When GdYIr3Ga (space group R3m) (at 4 GPa) is calculated with PET-OMat-S (machine-learned potential), the min. optical phonon freq. at Γ (imag. as negative) is 55.50 1/cm.
When monoclinic Y₂AlInO₆ (space group P2₁/c) is calculated with PBEsol, the min. optical phonon freq. at Γ (imag. as negative) is 94.22 1/cm, the direction-averaged optical dielectric constant is 4.396 and the static refractive index n(0) averaged over directions is 2.097.
When Ga3NAs2 (space group P3m1) (-1.2% biaxial strain in the (10-10) plane) is calculated with r²SCAN, the min. optical phonon freq. at Γ (imag. as negative) is 56.48 1/cm.
When MgHfSiO5 (space group C2/c) is calculated with r²SCAN, the min. optical phonon freq. at Γ (imag. as negative) is -170.9 1/cm, the direction-averaged optical dielectric constant is 3.101 and the static refractive index n(0) averaged over directions is 1.761.